First-principles data

At the DD-r2SCANH level, Na2TiO3 in C2/c shows a smallest vertical gap relative to the band gap Eg, both from DD-r2SCANH of 0.00 eV.